Simulation summary

Q: What does DFT-r2SCAN give for Ti5Mn4Ag (P4/mmm)?
A: The average Bader volume per Ti atom is 10.7 Å3, the average Bader volume per Mn atom is 17.1 Å3 and the average Bader volume per Ag atom is 21.6 Å3.